Calculated properties

Formula & Case & Functional & Remark & Result \\
\hline
Ga-Zn-O in the amorphous phase (Ga:Zn at. ratio 1:1) & O atom (bonded to 1 Ga and 2 Zn at 1.83 to 1.98 Å), non-defective cell, melt-quench realization 3 & r2SCAN with semicore states & such values missed their lab check; a learned potential made the glass & quadrupole coupling C_Q of ¹⁷O 3.21 MHz \\
low-density amorphous InGaZnO4 (5.53 g/cm³) & O atom (bonded to 2 In and 1 Ga; 3.94 Å from the defect) at an O vacancy (charge 0; the missing O was bonded to 2 In and 2 Ga; nearest metals Ga at 1.8 Å, In at 1.9 Å, Ga at 2.4 Å, In at 2.6 Å and Ga at 3.4 Å) & r²SCAN & such values missed their lab check; a learned potential made the glass & quadrupole coupling C_Q of ¹⁷O 5.17 MHz; field-gradient asymmetry η 0.35 \\
amorphous mixed oxide of indium, gallium and zinc in the atomic proportions 2:1:3 & O atom (bonded to 2 In and 1 Zn; 3.49 Å from the defect) at an O vacancy holding one H (charge +1; as H on metal; the missing O was bonded to 3 In; nearest metals In at 2.1 Å, In at 2.2 Å, In at 2.6 Å, Ga at 2.7 Å and Ga at 3.2 Å) & HSE06 on r2SCAN geometries & such values missed their lab check; a learned potential made the glass & quadrupole coupling C_Q of ¹⁷O 5.54 MHz \\
In-Zn-O in the amorphous phase (In:Zn at. ratio 5:1) & O atom (bonded to 2 In and 1 Zn; to 3 In and 1 Zn without the defect; 3.52 Å from the defect) at interstitial H (charge +1; as a hydroxyl; nearest metals Zn at 2.4 Å, In at 2.6 Å, In at 2.7 Å, In at 3.0 Å and In at 3.1 Å) & LAK on r2SCAN geometries & such values missed their lab check; a learned potential made the glass & quadrupole coupling C_Q of ¹⁷O 3.57 MHz \\
amorphous Ga-Zn oxide (Ga:Zn = 1:2) & O atom (bonded to 1 Ga and 2 Zn; 2.60 Å from the defect) at an O vacancy holding one H (charge -1; as H on metal; the missing O was bonded to 1 Ga and 3 Zn; nearest metals Zn at 1.8 Å, Zn at 1.9 Å, Ga at 2.3 Å, Zn at 2.4 Å and Zn at 3.3 Å) & LAK on r2SCAN geometries & such values missed their lab check; a learned potential made the glass; metals trap two of the electrons, and in HSE06 such forms are almost never as stable as charge +1; includes a lasting rearrangement of the glass & quadrupole coupling C_Q of ¹⁷O 4.70 MHz \\
amorphous mixed oxide of indium, gallium and zinc in the atomic proportions 1:1:4 & O atom (bonded to 1 Ga and 2 Zn; to 1 Ga and 3 Zn without the defect; 3.89 Å from the defect) at interstitial H (charge +1; as a hydroxyl; nearest metals Zn at 2.4 Å, In at 2.5 Å, Zn at 2.5 Å, In at 2.6 Å and Zn at 2.7 Å) & HSE06 on r2SCAN geometries & such values missed their lab check; a learned potential made the glass; includes a lasting rearrangement of the glass & quadrupole coupling C_Q of ¹⁷O 4.30 MHz \\
amorphous mixed oxide of indium, gallium and zinc in the atomic proportions 2:3:1 & O atom (bonded to 2 In and 2 Ga; 2.74 Å from the defect) at an O vacancy (charge +2; the missing O was bonded to 1 In and 2 Ga; nearest metals Ga at 1.9 Å, Ga at 2.3 Å, In at 2.5 Å, In at 3.0 Å and Ga at 3.2 Å) & HSE06 on r2SCAN geometries & such values missed their lab check; a learned potential made the glass & quadrupole coupling C_Q of ¹⁷O -1.85 MHz \\
amorphous mixed oxide of indium, gallium and zinc in the atomic proportions 1:4:1 & O atom (bonded to 2 Ga and 1 Zn; 2.56 Å from the defect) at interstitial H (charge -1; as H on metal; nearest metals Ga at 1.7 Å, Zn at 1.8 Å, Ga at 2.8 Å, Ga at 3.0 Å and Ga at 3.1 Å) & HSE06 on r2SCAN geometries & such values missed their lab check; a learned potential made the glass; usually not the lowest form at this charge; the sign means little, as η is near 1 & quadrupole coupling C_Q of ¹⁷O 5.30 MHz \\